We ran r²SCAN on PtZr3B3 (Amm2) and found that its density is 8.80 g/cm3, its cohesive energy is 6.84 eV/atom and its DOS at the Fermi level is 0.437 per eV per atom.
When BaTi5GaN2 (Cmcm) is calculated with r²SCAN, the density is 4.62 g/cm3, the decomposition energy ΔE_d (compound minus competing phases) is 88 meV atom⁻¹, the cohesive energy is 5.26 eV/atom and the DOS at the Fermi level is 0.61 per eV per atom.
We ran r²SCAN on lithium magnesium phosphate (Pnma) and found that its density is 3.01 g/cm3, its decomposition energy ΔE_d (compound minus competing phases) is -19 meV atom⁻¹ and its cohesive energy is 5.35 eV/atom.
When Nb4Fe7Sn (P-3m1) is calculated with GGA-PBEsol, the density is 9.12 g/cm3, the decomposition energy ΔE_d (compound minus competing phases) is 55 meV atom⁻¹ and the DOS at the Fermi level is 0.86 per eV per atom.
When B20 manganese monogermanide is calculated with r²SCAN, the density is 7.40 g/cm3, the decomposition energy ΔE_d (compound minus competing phases) is 88 meV atom⁻¹, the cohesive energy is 3.62 eV/atom and the DOS at the Fermi level is 0.41 per eV per atom.
We ran r²SCAN on PtTa6 (R-3m) and found that its density is 17.43 g/cm3, its cohesive energy is 7.83 eV/atom and its DOS at the Fermi level is 0.755 per eV per atom.
Experiment gives TlGaSe2 (C2/c) a density of 6.4 g/cm³. When monoclinic thallium gallium diselenide is calculated with r2SCAN+rVV10, the density is 6.47 g/cm3, the decomposition energy ΔE_d (compound minus competing phases) is -80 meV atom⁻¹ and the cohesive energy is 3.37 eV/atom.
We ran r²SCAN on Mn2ThGeSi (I4mm) and found that its density is 8.06 g/cm3, its decomposition energy ΔE_d (compound minus competing phases) is 3 meV atom⁻¹, its cohesive energy is 4.80 eV/atom and its DOS at the Fermi level is 0.32 per eV per atom.
When Cu2V3 (I4/mmm) is calculated with r²SCAN, the density is 7.28 g/cm3, the cohesive energy is 4.36 eV/atom and the DOS at the Fermi level is 0.626 per eV per atom.
When V2AgO5 (P21/c) is calculated with r2SCAN+U, the density is 4.86 g/cm3 and the decomposition energy ΔE_d (compound minus competing phases) is 5 meV atom⁻¹.
When silver hexafluorotitanate (P42/mnm) is calculated with r²SCAN, the density is 4.51 g/cm3, the decomposition energy ΔE_d (compound minus competing phases) is 11 meV atom⁻¹ and the cohesive energy is 4.34 eV/atom.
When delafossite CuEuO2 is calculated with r²SCAN, the density is 6.27 g/cm3, the decomposition energy ΔE_d (compound minus competing phases) is -7 meV atom⁻¹ and the cohesive energy is 5.12 eV/atom.
We ran r2SCAN+U on DyNiPtO4 (P-1) and found that its density is 10.06 g/cm3.
Experiment gives ScAlO3 (Pnma) a density of 4.28 g/cm³ (perovskite). When orthorhombic perovskite scandium aluminate is calculated with r²SCAN, the density is 4.16 g/cm3, the decomposition energy ΔE_d (compound minus competing phases) is 150 meV atom⁻¹ and the cohesive energy is 6.66 eV/atom.
When MgDy2S4 (MnY2S4 type, Cmc21) is measured, the density is 5.26 g/cm³ (X-ray). We ran r²SCAN on MgDy2S4 (I-42d) and found that its density is 5.55 g/cm3 and its decomposition energy ΔE_d (compound minus competing phases) is 87 meV atom⁻¹.
We ran r2SCAN+rVV10 on BiLa3S3 (Cc) (no spin) and found that its density is 6.46 g/cm3 and its cohesive energy is 5.60 eV/atom.
We ran r²SCAN on Co2Fe4MgLi4SiAs5 (Cmm2) and found that its density is 4.84 g/cm3, its cohesive energy is 3.59 eV/atom and its DOS at the Fermi level is 0.288 per eV per atom.
When WOs4Mn3Ba8O24 (Pm-3m) is calculated with r2SCAN+U, the density is 7.97 g/cm3, the decomposition energy ΔE_d (compound minus competing phases) is 41 meV atom⁻¹ and the DOS at the Fermi level is 0.08 per eV per atom.
Experiment gives Ni2B (I4/mcm) a density of 8.05 g/cm³ (tetragonal, theoretical density from lattice). We ran r²SCAN on dinickel boride (I4/mcm) and found that its density is 8.32 g/cm3, its cohesive energy is 5.45 eV/atom and its DOS at the Fermi level is 0.573 per eV per atom.
When CsAu (CsCl type, Pm-3m) is measured, the density is 7.065 g/cm³. When cesium auride (Fm-3m) is calculated with r²SCAN, the density is 5.70 g/cm3, the decomposition energy ΔE_d (compound minus competing phases) is 61 meV atom⁻¹ and the cohesive energy is 2.35 eV/atom.
We ran r²SCAN on ZnAg2SiO4 (Pc) and found that its density is 5.97 g/cm3, its decomposition energy ΔE_d (compound minus competing phases) is 15 meV atom⁻¹ and its cohesive energy is 4.51 eV/atom.
We ran r2SCAN+rVV10 on Ti2HfO6 (P321) (no spin) and found that its density is 6.30 g/cm3 and its cohesive energy is 7.26 eV/atom.
When MoWO5 (Pc) is calculated with r2SCAN+rVV10, the density is 7.26 g/cm3, the decomposition energy ΔE_d (compound minus competing phases) is 30 meV atom⁻¹, the cohesive energy is 6.32 eV/atom and the DOS at the Fermi level is 0.14 per eV per atom.
When K2CsP (Fm-3m) is calculated with LAK, the density is 3.04 g/cm3 and the decomposition energy ΔE_d (compound minus competing phases) is 19 meV atom⁻¹.